At the rev-vdW-DF2 level, an ordered monolayer of the phosphonic acid C12H27O3P (R-PO(OH)2 → RPO3* + H2, R = dodecyl) on clean Pt(111) single-crystal surface (5 × 10¹⁴ molecules/cm², 1 per cell) (remark: this kind of calculation missed its lab check; such tilts were far too large) shows a tilt angle of the tails relative to the surface normal of 33 degrees.

At the DFT-r2SCAN level, H interstitial in amorphous In-Nb-O (In:Nb = 5:1) (-1 charge state, H–In bond lengths 1.86 Å and 1.97 Å, shortest H···O distance 2.48 Å) (remark: a learned potential made the glass; this method's wavenumbers just missed their lab check) shows a maximum harmonic vibrational wavenumber of H of 1467 cm-1 and a H Bader charge of -0.45 e.